| crystal | system | functional | remark | result |
|---|---|---|---|---|
| NH2/H-terminated AlN(10-10) (one NH2 on each top-layer Al, one H on each top-layer N) | N atom (in C2H7AlN; bonded to 2 H and Al; accepting 2 H bonds from N, donating an H bond to N) of the adsorbed product of the step N-AlEt2* + NH3 → N-AlEt(NH2)* + C2H6 (earlier: AlEt3 monomer binds at N-H and loses Et as C2H6), surface concentration Γ = 1.08 nm⁻² | PBEsol ΔSCF on r2SCAN+rVV10 geometries | its lab check passed, but had no case like this; the product may have lower forms | N 1s XPS binding energy referred to the vacuum level of the surface before adsorption and calibrated to a single measured peak 401.70 eV; binding energy offset of the nitrogen 1s photoemission peak from the substrate's own peak 0.76 eV |
| clean (100) surface of TiN | tetrakis(dimethylamido)molybdenum adsorbed on a full inhibitor layer of butanethiol (bound by BuSH → C4H9S* + ½ H2; 5.6 per nm²), less one molecule per cell,, surface cell area 1.78 nm² | r2SCAN+rVV10 | not checked against measurements; its electronic state is in doubt; the reference layer relaxed to a lower form | molecular adsorption energy (negative if bound) -0.67 eV |
| the gas-phase oxidative addition NiCl2 + H2 → NiH2Cl2 | - | r2SCAN-D4 on a saddle from the learned potential OrbMol-v2 | not checked against measurements; DFT didn't confirm this saddle | transition-state electronic energy relative to the separated reactants (quintet path, step 1 of 2) 459.6 kJ/mol; transition-state electronic energy relative to the separated reactants (quintet path, step 2 of 2) 337.3 kJ/mol |
| dissociative ionization of gaseous ReO2F2 into ReO2F + F⁺ + 2 e⁻ by electron impact | - | PBE0-D3(BJ)//ωB97X-D3(BJ) | not checked against measurements | 0 K thermochemical limit for the reaction 21.70 eV |
| Sr/Sn co-substituted wurtzite AlN with cation-site fractions of 4.17% Sr and 4.17% Sn | cell and ions relaxed to zero stress, single Al44Sr2Sn2N48 SQS cell | r²SCAN | the same calculation in r2SCAN+rVV10 missed its lab check | kt2 (electromechanical coupling) 6.6 % |
| amorphous InGaZnO4 of low density (5.53 g/cm³) | O atom (bonded to 3 In and 1 Ga; 2.77 Å from the defect) at an O vacancy (charge 0; the missing O was bonded to 2 Ga and 3 Zn; nearest metals Zn at 1.7 Å, Ga at 1.7 Å, Ga at 2.3 Å, Zn at 2.4 Å and Zn at 2.5 Å) | HSE06 on r2SCAN geometries | such values missed their lab check; a learned potential made the glass | ¹⁷O quadrupole coupling constant (C_Q) -2.62 MHz |
| CHCCHC adsorbed on O-precovered Ru(0001) with 3.9 O atoms per nm² | supercell area of 1.02 nm² | rev-vdW-DF2 | - | sum of net atomic Bader charges over the adsorbate -0.82 e; work function shift upon adsorption -0.40 eV; maximum harmonic vibrational wavenumber of the adsorbate 3059 cm^-1 |
| gaseous (3-aminopropyl)triethoxysilane (APTES) | C atom (bonded to 2 H, N and C), single molecule in vacuum | RPBE ΔSCF on r2SCAN+rVV10 geometries | - | vacuum-referenced C 1s core-level binding energy calibrated against one experimental peak 290.87 eV; shift in C 1s core ionisation energy relative to carbon attached to 4 H in CH4 gas 0.03 eV |
| near-interfacial V_O defect with one N atom added, a-HfO2 on a-In3GaZn2O8 | 0.0 Å into the a-HfO2 from interface 2 | HSE06 | one site in one model | M_tot (spin) for charge state 0 1 μ_B; shortest bond length of the N atom, to Zn, charge state 0 1.984 Å; intrinsic atomic orbital (IAO) partial charge of N in charge state 0 -0.90 e; maximum on-site spin moment from Hirshfeld partitioning, on N, charge state 0 0.71 μ_B |
| gas-phase dissociation Si(NMe2)3(OH) → Si(NMe2)2(OH) + NMe2 | - | PBE0-D3(BJ)//ωB97X-D3(BJ) | not checked against measurements | BDE at 0 K 4.04 eV |
| a-Si3N4 slab terminated by NH2 (4.3 nm⁻²) and NH (4.3 nm⁻²) | TiCl4 adsorbed on a full inhibitor layer of acetylacetone (enol) (bound by Hacac + NH2* → C5H7O2* + NH3; 3.4 per nm²), surface cell area 1.16 nm² | transition-state theory on ωB97M-V//r2SCAN+rVV10 | not checked against measurements; one patch of a glass that a learned potential made; the slab has a lower form; with estimated vibrations | Arrhenius E_des for intact molecular desorption at 250 °C 0.89 eV; log10 of the first-order rate constant for molecular desorption in s⁻¹ at 150 °C 6.4; log10 of the first-order rate constant for molecular desorption in s⁻¹ at 250 °C 8.4; log10 of the first-order rate constant for molecular desorption in s⁻¹ at 350 °C 9.8 |
| SiGe (space group F-43m) doped with P to 1.5×10²¹ cm⁻³ (6.25% substitution of Si) | neutral dopants arranged periodically in an ordered alloy, fixed undoped r2SCAN cell, without spin-orbit interaction | LAK on r2SCAN geometries | not checked against measurements | doped-to-undoped band velocity ratio at the Fermi surface, corrected for supercell band folding 0.96; retained spectral weight (unfolded band, Fermi surface) 85 %; P contribution to the band at the Fermi level 9.0 %; band weight on replaced host atom (undoped, at FS) 3.0 % |